First-principles data

F_i at the NiSi(001)/Si(001) interface (1.12×10¹⁴ cm⁻²) was studied in DFT-r2SCAN (remark: another sort of site lies lower; a nearly equal site gives another shift; the contact is strongly strained; an idealized interface; this method failed its lab check), where its E(impurity at interface) − E(impurity in bulk Si) equals -2.06 eV, its dopant energy at the interface relative to that in bulk NiSi equals -3.46 eV and its partitioning energy (bulk NiSi minus bulk Si) equals 1.40 eV.

Fm-3m HoS(100) on P3121 Se(10-10) was studied in r²SCAN+rVV10 with HSE06 band edges (remark: this method failed a lab check: a barrier's change between two metals on one substrate; 4f levels left out), where its Schottky barrier height for electrons equals 0.85 eV and its Schottky barrier height for holes equals 0.72 eV.

Within r²SCAN+rVV10, Pm-3m PrMg(100) on I4/mmm SrO2(001) is found to have a minimum interfacial distance of 1.98 Å and an interface dipole potential of -1.30 eV.

cubic TaN(100) deposited on tetragonal InGaAs2(100) [zincblende (110)] was studied in r²SCAN+rVV10 with HSE06 band edges (remark: this method failed a lab check: a barrier's change between two metals on one substrate), where its Schottky barrier height for electrons equals 0.20 eV and its Schottky barrier height for holes equals 0.36 eV.

Au(001)/C(001) (diamond type) was studied in r²SCAN+rVV10, where its interfacial distance equals 1.95 Å.

tetragonal CdSnAs2(101) covered by tetragonal AgInSe2(101), lattice match 2 was studied in r²SCAN+rVV10 with dielectric-dependent hybrid r²SCAN band edges (remark: this method missed its lab check), where its valence band lineup (film measured from the substrate) equals -0.96 eV and its conduction band lineup (film measured from the substrate) equals -0.11 eV.

Within r²SCAN+rVV10 with HSE06 band edges, Pm-3m NbRh3(111) on R-3m MgB9N(0001) (remark: this method failed a lab check: a barrier's change between two metals on one substrate) is found to have a Schottky barrier height for electrons of 1.26 eV and a Schottky barrier height for holes of 1.09 eV.

Within r²SCAN+rVV10, tetragonal Nb5Se4(110)/monoclinic BiVO4(11-1) is found to have a minimum interfacial distance of 2.03 Å and an interface dipole potential of -0.32 eV.

tetragonal MgSiAs2(110)/α-Nd2S3(100) was studied in r²SCAN+rVV10, where its work of separation (WoS) equals 0.91 J m-2, its minimum interfacial distance equals 2.16 Å and its interface dipole potential equals 0.01 eV.

rhombohedral Ba3As2O8(0001) covered by monoclinic Nb2O5(100) was studied in r²SCAN+rVV10 with HSE06 band edges, where its valence band lineup (film measured from the substrate) equals -0.70 eV and its conduction band lineup (film measured from the substrate) equals -2.86 eV.

rhombohedral Sb(0001)/pyrochlore La2Zr2O7(110) was studied in r²SCAN+rVV10, where its minimum interfacial distance equals 3.18 Å and its interface dipole potential equals 0.14 eV.

Within DFT-r2SCAN, an YSi contact to diamond(111) is found to have an interface energy of 3.11 J m-2.

an Y3Si5 contact to GaN(000-1) was studied in DFT-r2SCAN, where its interface energy equals 0.13 J m-2.

Within r²SCAN with HSE06 band edges, largely disordered Zn3Nb on amorphous ZrO2 (remark: a learned potential made the glass; doubtful) is found to have a Schottky barrier height for holes of 3.956 eV.

triclinic Te3SeO8(001) covered by tetragonal HgCdTe2(100) [zincblende (110)] was studied in r²SCAN+rVV10 with HSE06 band edges, where its valence band lineup (film measured from the substrate) equals 2.43 eV and its conduction band lineup (film measured from the substrate) equals -1.05 eV.

Within r²SCAN+rVV10 with HSE06 band edges, cubic ZnGa2O4(110) covered by cubic InP(110) is found to have a valence band lineup (film measured from the substrate) of 2.44 eV and a conduction band lineup (film measured from the substrate) of -0.60 eV.

Within r²SCAN with HSE06 band edges, an Ag3In contact to AlGaN2(10-10) (remark: this method failed its lab check) is found to have a Schottky barrier height for electrons of 2.07 eV and a Schottky barrier height for holes of 2.11 eV.

cubic CdS(110)/cubic Lu2O3(110) was studied in r²SCAN+rVV10, where its work of separation (WoS) equals 0.78 J m-2, its minimum interfacial distance equals 2.22 Å and its interface dipole potential equals 1.65 eV.

Within r²SCAN+rVV10, cubic CaO(100)/rhombohedral MgAl2Se4(0001) is found to have a work of separation (WoS) of 0.33 J m-2, a minimum interfacial distance of 3.24 Å and an interface dipole potential of 0.05 eV.

hexagonal Ti2GaC(0001)/tetragonal Ga2AsP(100) [zincblende (110)] was studied in r²SCAN+rVV10 (remark: this method failed a lab check: work of separation), where its work of separation (WoS) equals 3.34 J m-2.

SiC(100) (F-43m) covered by wurtz-stannite AgCd2GaS4(100) was studied in r²SCAN+rVV10 with HSE06 band edges, where its valence band lineup (film measured from the substrate) equals 0.47 eV and its conduction band lineup (film measured from the substrate) equals 0.47 eV.

Within r²SCAN+rVV10, rhombohedral MoS2(0001)/rhombohedral InF3(01-12) is found to have a work of separation (WoS) of 0.30 J m-2, a minimum interfacial distance of 2.89 Å and an interface dipole potential of -0.25 eV.

Within r²SCAN+rVV10, Au(111)/ζ-Fe2N-structured W2C(111) is found to have an interfacial cleavage energy of 2.89 J m-2, a work of adhesion (limited to the metal's work of cohesion) of 2.45 J m-2, an equilibrium wetting angle θ_eq of 0 deg and an interfacial distance of 1.76 Å.

Within r²SCAN+rVV10, Al(001)/rock salt-structured VN(001) is found to have an interfacial distance of 2.23 Å.